When rhombohedral chromium(III) sulfide (space group R-3, No. 148) is calculated with DFT (r2SCAN) (remark: the magnetic order is undecided), the largest atomic moment is 2.65 μB, the magnetisation is 0.00 T and the lead of parallel spins over the best other order is -19 meV per magnetic atom. As measured, it has an ordered moment of 1.36 μB (β, for Cr, 4.2 K, Cr II site).

When NbWO2Cl6 (space group Imm2) is calculated with r2SCAN+rVV10 (remark: the magnetic order is undecided), the largest atomic moment is 0.37 μB, the magnetisation is 0.05 T and the lead of parallel spins over the best other order is 1 meV per magnetic atom.

We ran DFT (r2SCAN) on Ce4Rh3 (space group I-43d) (remark: the magnetic order is undecided) and found that its largest atomic moment is 0.81 μB, its magnetisation is 0.24 T, its size of the spin polarisation at Fermi level is 71 % and its lead of parallel spins over the best other order is 3 meV per magnetic atom.

When Sr2FeO3 (space group Immm, No. 71) is calculated with DFT (r2SCAN), the largest atomic moment is 3.30 μB, the magnetisation is 0.00 T and the lead of parallel spins over the best other order is -120 meV per magnetic atom. In experiments on Sr2FeO3 (phase not stated), the ordered moment is 3.1 μB (for Fe).